{"compound": "Na₃Cu₄O₈", "space_group": "P-1, No. 2", "method": "r²SCAN", "net magnetization [μB/atom]": 0.07}
{"compound": "ordered PdIn₀.₅Al₀.₅", "space_group": "P4/mmm, No. 123", "method": "r²SCAN", "net magnetization [μB/atom]": 0.00}
{"compound": "LaTiSbO6", "space_group": "P2/m", "method": "r²SCAN", "net magnetization [μB/atom]": 0.00}
{"compound": "ZnNiP₂S₆", "space_group": "P2₁/c, No. 14", "method": "r²SCAN+rVV10", "net magnetization [μB/atom]": 0.00}
{"compound": "BaLaAlHfO₆", "space_group": "F-43m, No. 216", "method": "HSEsol", "net magnetization [μB/atom]": 0.00}
{"compound": "GaAl₅O₉", "space_group": "P3c1, No. 158", "method": "r²SCAN", "net magnetization [μB/atom]": 0.00}
{"compound": "ordered Sr₀.₅Ca₀.₅SnO₃", "space_group": "Pmc2₁, No. 26", "method": "r²SCAN+rVV10", "net magnetization [μB/atom]": 0.00}
{"compound": "U₃Rh₄P₄", "space_group": "Immm, No. 71", "method": "r²SCAN", "net magnetization [μB/atom]": 0.00}
{"compound": "FeNi2Ir2", "space_group": "R-3m", "method": "r²SCAN", "remark": "the magnetic order is undecided", "net magnetization [μB/atom]": 0.93}
{"compound": "KAl2O2N", "space_group": "Amm2", "method": "r²SCAN+rVV10", "net magnetization [μB/atom]": 0.00}
{"compound": "MgAl₂GeP₄", "space_group": "Pc, No. 7", "method": "r²SCAN", "net magnetization [μB/atom]": 0.00}
{"compound": "RbNaGe2O5", "space_group": "P21/c", "method": "r²SCANh", "net magnetization [μB/atom]": 0.00}
{"compound": "Zr₃₂WAl₁₅C₁₆", "space_group": "P6₃/mmc, No. 194", "method": "r²SCAN", "remark": "the magnetic order is undecided", "net magnetization [μB/atom]": 0.02}
{"compound": "BaLaAlO₄", "space_group": "P2₁2₁2₁, No. 19", "method": "r²SCAN", "net magnetization [μB/atom]": 0.00}
{"compound": "FeCoAl₂", "space_group": "I4/mmm, No. 139", "method": "r²SCAN", "net magnetization [μB/atom]": 0.00}
{"compound": "Be₃B₂N₄", "space_group": "P6₃mc, No. 186", "method": "r²SCAN", "net magnetization [μB/atom]": 0.00}
{"compound": "Ni3Zn", "space_group": "Pm-3m", "method": "r²SCAN", "net magnetization [μB/atom]": 0.36}
{"compound": "Y₄Ir₃", "space_group": "I4/mmm, No. 139", "method": "r²SCAN", "remark": "the magnetic order is undecided", "net magnetization [μB/atom]": 0.00}
{"compound": "ScPt₅Pb₂", "space_group": "I4/mmm, No. 139", "method": "r²SCAN", "net magnetization [μB/atom]": 0.00}
{"compound": "Ni₆Cd₃Sn₂", "space_group": "C2/m, No. 12", "method": "r²SCAN", "net magnetization [μB/atom]": 0.00}
{"compound": "ordered TlMg₃.₅Zn₇.₅Te₁₂", "space_group": "P1, No. 1", "method": "HSEsol", "net magnetization [μB/atom]": 0.00}
{"compound": "vacancy-ordered double perovskite Cs₂HfCl₆", "method": "HSE06+D3", "net magnetization [μB/atom]": 0.00}
{"compound": "Cd₂V₂O₇", "space_group": "C2/m, No. 12", "method": "HSE06", "net magnetization [μB/atom]": 0.00}
{"compound": "NaInGeSe₄", "space_group": "I222, No. 23", "method": "r²SCAN+rVV10", "net magnetization [μB/atom]": 0.00}